Calculated properties

Task: estimate the PBEsol result for trigonal Ga₄Al₂As₅Sb (P3m1, no. 156).
Answer: single-crystal elastic constant C44 30.19 GPa, Voigt-Reuss-Hill Poisson ratio ν_VRH 0.263, estimated Vickers hardness (empirical correlation) 5.481 GPa, longitudinal sound velocity vl (polycrystalline) 4.831 km s⁻¹, transverse sound velocity vt of the polycrystalline aggregate 2.741 km s⁻¹ and Debye temperature (elastic) 315.6 K

Q: What does PBEsol give for trigonal Al₄N₃P (P3m1, no. 156) (3 GPa)?
A: The density of states within about 0.2 eV of the Fermi energy is 0.084 states/eV per atom.